Simulation summary

Calculations on a (010)-oriented orthorhombic Al1 In2 N1 P2 surface (Imm2) (3.9 Å film) with DFT-PBEsol yield an ionization energy of 4.5 eV.